According to PBE+D3(BJ), neutral antisite Te on the Mn sublattice in MnBi2Te4 [R-3m, No. 166] (simulation box of 28 atoms) (remark: doubtful: the moment doesn't fit the electron count, so bands are partly filled on this k-mesh) has a net spin magnetic moment per cell of 14.56 μB and a maximum local spin moment of 3.974 μB.

At the r2SCAN level, MgZnO2(010) [Cmmm, No. 65] (film thickness 11.7 Å) shows a work function Φ of 5.16 eV.

According to PBEsol, WN(10-10) [P63mc, No. 186] (film thickness 7.5 Å) has a surface formation energy of 1.62 J/m².

At the PBEsol level, Cu2GaBSe4(100) [I-4, No. 82] (film thickness 13.3 Å) shows an IP of 4.96 eV.

At the PBE level, the (110) surface of L10 MnGa [P4/mmm] (11.3 Å film) shows a magnetic moment of 1.20 μB/atom.

According to HSEsol, InAl2P3(11-20) [P3m1, No. 156] (film thickness 6.0 Å) has an EA of 4.78 eV.

According to PBE, neutral antisite Ge on the Si sublattice (next to 1 Ge and 3 Si) in Si7Ge [P-43m, No. 215] (simulation box of 32 atoms) has an avg. 1NN radial relaxation around the defect (+ outward, − inward) of 0.043 Å and a largest displacement magnitude among host-lattice atoms of 0.043 Å.

At the PBE level, a Pb-on-Ga substitution (site 1 of 2) in defect chalcopyrite ZnGa2Te4 (1 out of 10) shows a lattice parameter a of 6.129 Å, a lattice constant c of 12.08 Å, a doped-site bond distance d_avg, averaged over the 4 nearest neighbours of 3.009 Å and an atomic volume change ΔΩ/Ω0 of 2.547 %.